{"formula": "Ag12Sn3Sb (silver tin antimonide)", "sg": "Fmm2, no. 42", "xc": "PBEsol", "formation energy [eV/atom]": -0.04}
{"formula": "Ta5W4", "sg": "I4/mmm", "xc": "PET-OMat-S (machine-learned potential)", "formation energy [eV/atom]": -0.08}
{"formula": "Sc-Fe-Pd compound Sc4Fe3Pd", "sg": "Cmmm, no. 65", "xc": "r2SCAN", "formation energy [eV/atom]": -0.20}
{"formula": "AgGaS2 (silver gallium sulfide)", "sg": "P3m1, no. 156", "case": "+3% uniaxial deformation along [11-20]", "xc": "HSE06", "mean transverse strain [%]": -0.828}
{"formula": "BiGaSe2Te", "sg": "P3m1, no. 156", "case": "(0001) biaxial strain, ε = -0.8%", "xc": "r2SCAN+D3(BJ)", "volume [Å³/atom]": 26.6}
{"formula": "Hf2Pt3Si4 (hafnium platinum silicide)", "sg": "P-3m1, no. 164", "xc": "PBEsol", "formation energy [eV/atom]": -0.63}
{"formula": "S2Se2SnZr", "sg": "Cm, no. 8", "case": "(010)-plane biaxial strain: +3%, cell clamped out of plane", "xc": "PET-MAD-S 1.6 (machine-learned potential)", "energy relative to the unstrained cell [meV/atom]": 13.21, "mean in-plane stress, positive in tension [GPa]": 2.600}
{"formula": "InCoS2 (indium cobalt sulfide)", "sg": "P63/mmc, no. 194", "xc": "MACE-MPA-0 (machine-learned potential)", "shear modulus (Hill average) [GPa]": 14.52, "Young's modulus (Hill average) [GPa]": 39.36, "elastic constant C11 [GPa]": 80.26, "elastic constant C12 [GPa]": 39.34, "elastic constant C13 [GPa]": 26.93, "elastic constant C33 [GPa]": 66.07}
{"formula": "Br2La2Sb", "sg": "P-3m1, no. 164", "xc": "N12-SX", "theoretical band gap [eV]": 0.00}
{"formula": "Mn-Ga compound Mn3Ga", "sg": "Pmm2, no. 25", "observed": "Mn3Ga (tetragonal DO22, I4/mmm): band gap = 0 eV (a metal, no gap)", "xc": "HSE12s", "theoretical band gap [eV]": 0.00}
{"formula": "Bi2Ge2O7", "sg": "Fd-3m, no. 227", "xc": "LDA", "theoretical smallest direct gap [eV]": 2.877}
{"formula": "Fe4Ni3", "sg": "I4/mmm", "xc": "PBEsol", "net magnetic moment [μB/atom]": 1.62}
{"formula": "W-Mo-Ni compound W2Mo2Ni", "sg": "P1, no. 1", "xc": "r2SCAN", "lattice constant a [Å]": 3.203, "lattice constant b [Å]": 5.087, "lattice constant c [Å]": 5.089, "density [g/cm³]": 13.74, "mean distance to the nearest neighbour [Å]": 2.647, "shortest distance from W to its first shell of neighbours [Å]": 2.645}
{"formula": "Ti-Rh-Co-Pb compound TiRhCoPb", "sg": "F-43m, no. 216", "xc": "HISS", "remark": "not the ground state", "elastic constant C44 [GPa]": 80.80, "largest spin moment on one atom [μB]": 1.884, "Poisson's ratio (Hill average)": 0.352, "longitudinal speed of sound in a polycrystal [km/s]": 4.689, "transverse speed of sound in a polycrystal [km/s]": 2.240, "elastic Debye temperature [K]": 300.1}
{"formula": "Rh-Ir compound Rh4Ir", "sg": "R-3m, no. 166", "xc": "PBEsol", "lowest optical phonon at the zone centre (negative if imaginary) [cm⁻¹]": 81.24}
{"formula": "Pt-Ni compound Pt4Ni5", "sg": "C2/m, no. 12", "case": "↑↓↑↓ spin stacking of (010) planes", "xc": "PBEsol", "remark": "doubtful: the run may have ended in a false, metastable or unconverged electronic or spin state", "density of states within about 0.4 eV of the Fermi level [states/eV per atom]": 1.840, "largest spin moment on one atom [μB]": 0.461, "energy relative to the ferromagnetic start [meV per Ni atom]": 28.44}
{"formula": "GeO3Zr", "sg": "Pm-3m, no. 221", "xc": "TM", "theoretical smallest direct gap [eV]": 1.794}
{"formula": "GePbSe4Sr", "sg": "Ama2, no. 40", "case": "sheared by +1.2% between the [100] and [010] axes", "xc": "PBEsol", "onset of strong absorption (10 per μm) [eV]": 1.925, "reflectance at 589 nm [%]": 38.06, "refractive index at 589 nm": 4.083, "extinction coefficient at 589 nm": 0.729, "refractive index at 193 nm": 1.577, "extinction coefficient at 193 nm": 2.086}
{"formula": "Hf-Mn-Fe compound Hf2Mn3Fe", "sg": "R-3m, no. 166", "xc": "BEEF-vdW", "theoretical band gap [eV]": 0.00}
{"formula": "ZrPt6Ag", "sg": "P4/mmm", "case": "+2.4% biaxial strain in the (001) plane", "xc": "vdW-DF", "density of states within about 0.2 eV of the Fermi level [states/eV per atom]": 0.941}
{"formula": "CS2", "sg": "Pnma, no. 62", "xc": "r2SCAN+D3(BJ)", "remark": "doubtful", "mean electron effective mass [m_e]": 1.47}
{"formula": "CdHg3MgSe5", "sg": "C2221", "xc": "HSE06", "energy relative to the Imm2 order [meV/atom]": 0.597}
{"formula": "Sc2S2Te", "sg": "Immm", "xc": "QSGW", "theoretical smallest direct gap [eV]": 2.797}
{"formula": "CuN2O8Sr2", "sg": "C2/m, no. 12", "xc": "optPBE-vdW", "largest spin moment on one atom [μB]": 0.546}
{"formula": "Ti6CuRhPt4", "sg": "Fmmm", "xc": "r2SCAN", "lattice constant a [Å]": 5.619, "lattice constant b [Å]": 5.620, "lattice constant c [Å]": 22.73, "density [g/cm³]": 11.42, "mean distance to the nearest neighbour [Å]": 2.726}
{"formula": "PtTa2Te6", "sg": "C2/m", "xc": "OFR2", "density of states within about 0.2 eV of the Fermi level [states/eV per atom]": 0.469}
{"formula": "C10H16N2O2", "sg": "P-1, no. 2", "case": "at 1 GPa", "xc": "DD-RSH-CAM", "theoretical band gap [eV]": 5.95}
{"formula": "As4Te5", "sg": "P21/m", "case": "at 1 GPa", "xc": "PET-OMAD-S+D3(BJ) (machine-learned potential)", "volume [Å³/atom]": 26.1}
{"formula": "F6IRb", "sg": "R-3m, no. 166", "xc": "HSE06+BSE", "median energy of the optical transitions [eV]": 8.579}
{"formula": "Co-Pd-Ni compound Co4Pd4Ni", "sg": "I4/mmm, no. 139", "xc": "PBEsol+DMFT", "largest lasting moment of a d shell in the paramagnet [μB]": 1.426, "largest instantaneous moment of a d shell [μB]": 1.831, "mass enhancement of the quasiparticles": 3.564}
{"formula": "Na2MnSiSe4", "sg": "P-4", "case": "+1% biaxial strain in the (100) plane", "xc": "MACE-MPA-0+D3(BJ) (machine-learned potential)", "remark": "doubtful: the cells may differ in a second way, such as a distortion that only some of them made, so their differences needn't come from the stated change", "volume [Å³/atom]": 23.7}
{"formula": "NbCu2Al", "sg": "P4/mmm", "xc": "r2SCAN", "elastic constant C44 [GPa]": 123.2, "Poisson's ratio (Hill average)": 0.319, "longitudinal speed of sound in a polycrystal [km/s]": 5.763, "transverse speed of sound in a polycrystal [km/s]": 2.973, "elastic Debye temperature [K]": 413.1}